Formula, Symmetry, Case, Functional, Remark, Result
CdP2, Pna21, +1% biaxial strain in the (100) plane, MVS, -, hole effective mass (harmonic mean over directions) 0.605 m₀
CCl2F3I, No. 64, "+2.4% uniaxial strain along [001], other dimensions held", rev-vdW-DF2, -, hole effective mass (harmonic mean over directions) 1.463 m₀
ordered Sn0.2Ge0.8S0.4Te0.6, No. 8, -, DFT (PBEsol), doubtful: the gap is so narrow that the bands may be inverted, hole effective mass (harmonic mean over directions) 0.085 m₀
NaCuH2S2, No. 6, -, r2SCAN meta-GGA, -, hole effective mass (harmonic mean over directions) 0.688 m₀
ordered Cs0.5Rb0.5HCl2, No. 97, at 0.5 GPa, mBJ, doubtful, hole effective mass (harmonic mean over directions) 2.259 m₀
Ag2ZnSiS4, No. 7, at 1.5 GPa, GLLB-SC, -, hole effective mass (harmonic mean over directions) 0.911 m₀
SrZrTeO6, P312, -, r2SCAN meta-GGA, -, hole effective mass (harmonic mean over directions) 5.276 m₀; median photon energy hν for optical transitions 9.662 eV
MgB2O4, I4/m, -, DFT (PBEsol), doubtful, hole effective mass (harmonic mean over directions) 4.788 m₀